Computed values

With r²SCAN, we obtain for CuNbO3 [R-3c] an E_above_hull of 81 meV per atom, an E$_{coh}$ per atom of 5.87 eV atom⁻¹ and a density of 6.16 g/cm^3.